Calculated properties

- indium monoantimonide, (110) slab, film 7.0 angstroms in thickness: PBE+D3 γ_surf 0.55 J/m2
- Mg3Zn3SSe5 (space group Cm), (010) slab, film 12.3 angstroms in thickness: PET-MAD-S 1.6 (machine-learned potential) γ_surf 0.47 J/m2
- gamma-TiCu (space group P4/nmm), (100) surface, 7.8 Å film: GGA-PBE γ_surf 2.00 J/m2
- Hf3C2N (space group C2/m), (100) slab, film 20.5 angstroms in thickness: GGA-PBE (remark: doubtful: it includes the strain energy of another functional's geometry) γ_surf 1.56 J/m2
- MgAg (space group R-3m), (10-10) slab, film 3.5 angstroms in thickness: GGA-PBE (remark: doubtful: it includes the strain energy of another functional's geometry) γ_surf 0.74 J/m2
- aluminium antimonide (space group Cmcm), (110) slab, film 12.5 angstroms in thickness: LDA (remark: doubtful: it includes the strain energy of another functional's geometry) γ_surf 0.58 J/m2
- CoPt2Ni2 (space group Imm2), (010) surface, 5.4 Å film: GGA-PBEsol γ_surf 2.44 J/m2
- KNaH2 (space group P4/mmm), (110) slab, film 12.8 angstroms in thickness: optB88-vdW γ_surf 0.21 J/m2
- TaVN (space group P4/nmm), (100) slab, film 6.1 angstroms in thickness: r²SCAN (remark: doubtful: it includes the strain energy of another functional's geometry) γ_surf 3.12 J/m2
- HfZrC2 (space group P4/mmm), (110) slab, film 4.7 angstroms in thickness: r2SCAN+SOC γ_surf 1.85 J/m2
- B1 yttrium monobismuthide, (001) slab, film 9.4 angstroms in thickness: PET-OMat-S (machine-learned potential) γ_surf 0.48 J/m2
- zinc-blende GaN (space group F-43m), (110) surface, 9.5 Å film: LDA γ_surf 2.18 J/m2
- W2MoSi6 (space group Immm), (001) slab, film 14.5 angstroms in thickness: GGA-PBE γ_surf 2.69 J/m2
- fluorite cadmium difluoride (space group Fm-3m), (111) slab, film 12.7 angstroms in thickness: revPBE+D3(BJ) (remark: doubtful: it includes the strain energy of another functional's geometry) γ_surf 0.52 J/m2
- TaGe2Sb (space group R3m), (11-20) slab, film 7.3 angstroms in thickness: PET-MAD-S 1.6 (machine-learned potential) γ_surf 0.78 J/m2
- RuCu (space group R-3m), (10-10) slab, film 3.8 angstroms in thickness: PET-OMAD-S (machine-learned potential) γ_surf 2.40 J/m2
- In2CS (space group R3m), (11-20) slab, film 5.7 angstroms in thickness: GGA-PBEsol γ_surf 0.94 J/m2
- In2GaSb3 (space group P3m1), (11-20) slab, film 9.0 angstroms in thickness: SevenNet-0 (machine-learned potential) γ_surf 0.32 J/m2
- TiSiC2 (space group P3m1), (11-20) surface, 4.9 Å film: MACE-MPA-0+D3(BJ) (machine-learned potential) γ_surf 2.49 J/m2
- metallic silver, (001) slab, film 8.1 angstroms in thickness: vdW-DF γ_surf 0.82 J/m2; vs lab value: Ag (Fm-3m): mean surface energy = 1.14 J/m² (crystal-vapor)
- In2BAs3 (space group P3m1), (11-20) slab, film 6.1 angstroms in thickness: PET-MAD-S 1.6 (machine-learned potential) γ_surf 0.28 J/m2
- CuPt-ordered Ga2AsSb (space group R3m), (11-20) surface, 8.3 Å film: RPBE (remark: doubtful: it includes the strain energy of another functional's geometry) γ_surf 0.31 J/m2
- Sc2GaN3 (space group Cmc21), (100) slab, film 16.1 angstroms in thickness: GGA-PBE (remark: doubtful: it includes the strain energy of another functional's geometry) γ_surf 1.45 J/m2
- TaSiC2 (space group R3m), (11-20) surface, 4.8 Å film: GGA-PBE γ_surf 1.87 J/m2
- WMoSi4 (space group C2/m), (100) slab, film 12.1 angstroms in thickness: GGA-PBEsol γ_surf 2.61 J/m2
- m-zirconium(IV) oxide, (001) slab, film 5.2 angstroms in thickness: GGA-PBE (remark: doubtful: it includes the strain energy of another functional's geometry) γ_surf 1.03 J/m2; vs lab value: ZrO2 (monoclinic, P21/c): mean surface energy = 2.9 J/m² (surface enthalpy, hydrated surface, averaged over facets, calorimetry on nanoparticles)
- copper, (311) slab, film 7.5 angstroms in thickness: r²SCAN (remark: doubtful: it includes the strain energy of another functional's geometry) γ_surf 1.86 J/m2; vs lab value: Cu (Fm-3m): mean surface energy = 1.65 J/m² (solid-vapor)
- NbAlN2 (space group P-3m1), (11-20) slab, film 4.3 angstroms in thickness: GGA-PBEsol (remark: doubtful: it includes the strain energy of another functional's geometry) γ_surf 2.92 J/m2
- Ni3Sn2Sb2 (space group C2/m), (001) slab, film 5.1 angstroms in thickness: GGA-PBE (remark: doubtful: it includes the strain energy of another functional's geometry) γ_surf 0.54 J/m2
- FeNiF4 (space group Cmmm), (010) slab, film 13.4 angstroms in thickness: PET-OMat-S (machine-learned potential) γ_surf 0.59 J/m2
- HfZr3 (space group P-6m2), (11-20) slab, film 7.9 angstroms in thickness: r²SCAN (remark: doubtful: it includes the strain energy of another functional's geometry) γ_surf 1.80 J/m2
- In4GaAs5 (space group Imm2), (100) slab, film 8.6 angstroms in thickness: SCAN (remark: doubtful: it includes the strain energy of another functional's geometry) γ_surf 0.56 J/m2